We ran DD-RSH-CAM on potassium replacing aluminum (KAl) in luzonite-type Ga0.75Al0.25As (an ordered alloy) and found that its distance from the K atom to its nearest neighbour, As (charge +1) is 2.93 Å, its displacement of the K atom from the lattice site (charge +1) is 1.20 Å, its distance from the K atom to its nearest neighbour, As (charge -1) is 2.78 Å, its displacement of the K atom from the lattice site (charge -1) is 0.81 Å, its distance from the K atom to its nearest neighbour, As (charge -2) is 2.89 Å and its displacement of the K atom from the lattice site (charge -2) is 0.91 Å.